First-principles data

According to DFT-HSE06, Sr<sub>2</sub>LaTaO<sub>6</sub> (C2/m) has a ⟨d<sub>NN</sub>⟩ (Sr site, 5-fold coordination) of 2.569 Å.

At the DFT-HSE06 level, Sr2BiNbO6 (C2/m) shows a ⟨d<sub>NN</sub>⟩ (Sr site, 5-fold coordination) of 2.558 Å.